## rhenium (space group P6₃/mmc, no. 194), sheared along [-12-10] on (10-10), cell otherwise free to relax
DFT-r2SCAN results
remark: in r2SCAN the structure is unstable, or nearly so, even before it's strained
distance between the Re-Re neighbours that the load stretches most (at 14% shear strain): 2.994 Å
distance between the Re-Re neighbours that the load stretches most (at 15.6% shear strain): 3.033 Å
distance between the Re-Re neighbours that the load stretches most (at 17.5% shear strain): 3.070 Å
distance between the Re-Re neighbours that the load stretches most (at 21% shear strain): 3.139 Å